r2SCAN+rVV10 predicts that a surface O atom (bonded to 3 Hf, and to Hf of the adsorbate; 1.1 Å below the adsorbate-free surface's top heavy atom) beside the adsorbed product of the step O-HfBr3* + H2O → O-HfBr2(OH)* + HBr (earlier: HfBr4 binds at O-H and loses Br as HBr) on hydroxylated (-111) face of monoclinic-phase HfO2 bearing 2.3 terminal and 2.3 bridging OH groups per square nanometer (surface concentration Γ = 0.76 nm⁻²) (remark: the product may have lower forms) has a shortest O-Hf bond distance of 2.12 Å, a distance from O to its farthest bonded Hf neighbor of 2.41 Å and a bond length between surface O and adsorbate Hf of 2.16 Å.

r2SCAN+rVV10 gives SiH2(NEt2)2 adsorbed on bare Ir(111) (molecularly adsorbed at 0.63 per nm²) (remark: at best metastable, as a reacted form is lower in r2SCAN+rVV10) a shortest bond from adsorbate H to surface Ir of 1.89 Å, a largest C-H bond length change upon adsorption of 0.082 Å, a largest C-N bond length change upon adsorption of -0.040 Å and a largest Si-N bond length change upon adsorption of 0.035 Å.